First-principles data

ZnO in P6_3mc, #186, hexagonal wurtzite, compressive loading parallel to [2-1-10], cell otherwise free to deform / r²SCAN (remark: past the first instability in r2SCAN) / shortest Zn-O distance (among the unstrained crystal's neighbours, at the highest stress) 1.92 Å / longest Zn-O distance (among the unstrained crystal's neighbours, at the highest stress) 1.96 Å